{"formula": "MnGa", "sg": "R3̄m, #166", "xc": "DFT (r2SCAN)", "formation enthalpy [eV per atom]": -0.2}
{"formula": "CdSnAsP", "sg": "I2₁2₁2₁, #24", "xc": "HSE06+D3", "formation enthalpy [eV per atom]": -0.1}
{"formula": "Nb₄WSe₁₀", "sg": "Cmcm, #63", "xc": "r²SCAN+rVV10", "formation enthalpy [eV per atom]": -0.9}
{"formula": "RuPt₈Ga₇Sn₈", "sg": "F4̄3m, #216", "xc": "DFT (r2SCAN)", "formation enthalpy [eV per atom]": -0.5}
{"formula": "ScInTe₃", "sg": "Cmc2₁, #36", "xc": "HSE06+D3", "formation enthalpy [eV per atom]": -0.9}
{"formula": "indium triphosphide", "sg": "R3̄m, #166", "xc": "DFT (r2SCAN)", "formation enthalpy [eV per atom]": -0.1}
{"formula": "ThCr2Si2-type BaZn₂As₂", "xc": "DFT (r2SCAN)", "formation enthalpy [eV per atom]": -0.8}
{"formula": "La₂Ga₄O₉", "sg": "Pbam, #55", "xc": "DFT (r2SCAN)", "formation enthalpy [eV per atom]": -2.6}
{"formula": "ScTe₅", "sg": "Cmcm, #63", "xc": "r²SCAN+rVV10", "formation enthalpy [eV per atom]": -0.5}
{"formula": "Ag₅Au₄Zn₂", "sg": "C2/m, #12", "xc": "DFT (r2SCAN)", "formation enthalpy [eV per atom]": -0.1}
{"formula": "BaY2Se3", "sg": "P-3m1", "xc": "r²SCAN+rVV10", "formation enthalpy [eV per atom]": -2.1}
{"formula": "Sr₂Y₂O₅", "sg": "C2/m, #12", "xc": "DFT (r2SCAN)", "formation enthalpy [eV per atom]": -3.4}